At the r2SCAN+rVV10 level, a C atom (bonded to H, 2 C and Ru; one of 8 alike) of intact adsorbed RuCp2 on RuAl(110) (clean surface) (adsorbed at an areal density of 1.00/nm²) (remark: at best metastable, as a reacted form is lower) shows a d(C–H) of 1.08 Å, a bond length d(C-C) of 1.43 Å, a d(C–Ru) of 2.17 Å and a Δz above the uppermost heavy atom of the adsorbate-free surface of 6.1 Å.
According to transition-state theory on optB88-vdW//r2SCAN+rVV10 (no better than guessing on published processes), the initial uptake of MoO2Cl2 after the inhibitor butylphosphonic acid (100 Pa; a layer with a one-molecule gap in each cell wherever it stays) on clean Mo(110) vs. amorphous Ta₂O₅ with 4.7 OH/nm² (precursor pressure of 10 Pa) (remark: r2SCAN+rVV10 missed its lab check on sticking probabilities; first steps on ideal surfaces, not a film's selectivity; one patch of a glass that a learned potential made; the slab has a lower form; this approach missed its lab check on selectivity) has a log10 of the uptake selectivity for Mo(110) over Ta₂O₅ (ratio of rates) at 250 °C of -0.4.
According to RPBE//rev-vdW-DF2, *WCl₂ + *H → *WCl + *HCl on W(110) (remark: only an estimate, as no saddle converged) has an E_act vs. separately adsorbed reactants of 2.44 eV.
According to scalar-relativistic MP2, an isolated pair of neutral O and Cu atoms (lowest electronic state found, head-on collision, by centre-of-mass energy) (remark: not checked against measurements) has an apsis of the collision at 1000 eV of 0.3864 Å and an apsis of the collision at 3000 eV of 0.2426 Å.